Calculated properties

Task: estimate the r2SCAN+rVV10 result for MoTcBr7 (molybdenum technetium bromide) (P21/m, #11).
Answer: mass per unit volume 4.84 g/cm^3, formation energy with respect to competing phases 3 meV atom⁻¹ and cohesive energy Ec 3.21 eV per atom

Task: estimate the DFT-r2SCAN result for AIS (AgInS2) (R-3m, #166).
Answer: mass per unit volume 5.96 g/cm^3 and formation energy with respect to competing phases 47 meV atom⁻¹
When AgInS2 (chalcopyrite, I-42d) is measured, the density is 5 g/cm³ (low-temperature form).

Task: estimate the DFT-r2SCAN result for YFeC (yttrium iron carbide) (P42/mmc, #131).
Answer: mass per unit volume 5.43 g/cm^3, formation energy with respect to competing phases 29 meV atom⁻¹, cohesive energy Ec 5.75 eV per atom and DOS(EF) 0.11 per eV per atom

Task: estimate the r2SCAN+rVV10 result for ScC6N9 (R32, #155) (no spin).
Answer: mass per unit volume 1.18 g/cm^3 and cohesive energy Ec 5.84 eV per atom

Q: What does r2SCAN+D4 give for As2TeSe2 (R-3m, #166)?
A: The mass per unit volume is 5.69 g/cm^3 and the DOS(EF) is 0.021 per eV per atom.

Q: What does r2SCAN+U give for Co2GeO5 (C2/m, #12)?
A: The mass per unit volume is 5.16 g/cm^3 and the formation energy with respect to competing phases is 259 meV atom⁻¹.

Task: estimate the r2SCAN+rVV10 result for WSb2Se5 (P3, #143).
Answer: mass per unit volume 6.50 g/cm^3, formation energy with respect to competing phases 50 meV atom⁻¹ and cohesive energy Ec 3.80 eV per atom

Task: estimate the DFT-r2SCAN result for La2ScAlO6 (P21/c).
Answer: mass per unit volume 6.12 g/cm^3, formation energy with respect to competing phases 17 meV atom⁻¹ and cohesive energy Ec 6.96 eV per atom

Q: What does r2SCAN+U+rVV10 give for Ni2SnO5 (C2/c)?
A: The mass per unit volume is 6.30 g/cm^3, the formation energy with respect to competing phases is 154 meV atom⁻¹ and the DOS(EF) is 0.28 per eV per atom.

Task: estimate the r2SCAN+U result for paramontroseite vanadium dioxide (Pnma, #62) (no spin).
Answer: mass per unit volume 4.41 g/cm^3 and DOS(EF) 1.167 per eV per atom
In experiments on VO2 (paramontroseite, orthorhombic, Pnma), the density is 4 g/cm³.

Q: What does r2SCAN+U give for FeScTaO5 (iron scandium tantalum oxide) (Cc, #9)?
A: The mass per unit volume is 6.61 g/cm^3 and the formation energy with respect to competing phases is 58 meV atom⁻¹.

Q: What does DFT-r2SCAN give for Y3AlN4 (yttrium aluminum nitride) (P-421c, #114)?
A: The mass per unit volume is 5.08 g/cm^3, the formation energy with respect to competing phases is 322 meV atom⁻¹ and the cohesive energy Ec is 5.94 eV per atom.

Q: What does rev-vdW-DF2 give for Pd3Sc2S6 (palladium scandium sulfide) (P63/mmc, #194)?
A: The mass per unit volume is 4.14 g/cm^3 and the formation energy with respect to competing phases is 182 meV atom⁻¹.

Q: What does DFT-r2SCAN give for potassium cyanide (KCN) (C2, #5)?
A: The mass per unit volume is 1.97 g/cm^3, the formation energy with respect to competing phases is 134 meV atom⁻¹ and the cohesive energy Ec is 4.78 eV per atom.
Measurements on KCN (Fm-3m) find a density of 1520 kg/m³ (289 K).

Task: estimate the r2SCAN+rVV10 result for MnRu2Se5 (manganese ruthenium selenide) (C2/m, #12).
Answer: mass per unit volume 6.77 g/cm^3, formation energy with respect to competing phases 233 meV atom⁻¹, cohesive energy Ec 4.21 eV per atom and DOS(EF) 0.11 per eV per atom

Q: What does r2SCAN+U give for NiAl2TiO6 (R3)?
A: The mass per unit volume is 4.59 g/cm^3.